Computed values

## CaCuF6 [R-3], +1.6% biaxial strain in the (0001) plane
r2SCAN+D3(BJ)-ATM results
spin polarization ratio near the Fermi energy: 100 %
largest atomic spin magnetic moment: 0.655 μ_B
total energy per atom referenced to zero strain: 1.000 meV/atom
average in-plane normal stress (+ tensile, − compressive): 0.595 GPa

## rhombohedral F6 Fe1 Sr1 [#148]
r2SCAN+rVV10 results
spin polarization ratio near the Fermi energy: 100 %
largest atomic spin magnetic moment: 3.389 μ_B

## orthorhombic Al1 Mn3 Sn2 [#65]
DFT (PBEsol) results
remark: not the ground state; doubtful: two programs disagree under PBEsol
spin polarization ratio near the Fermi energy: -30.67 %

## VReS3Se [P3m1], on the lattice of WReS3Se
vdW-DF2 results
spin polarization ratio near the Fermi energy: -3.62 %
largest atomic spin magnetic moment: 1.014 μ_B